ωB97X-D3(BJ) gives gaseous LuMe (name: methyllutetium) a Lu-C distance of 2.236 Å.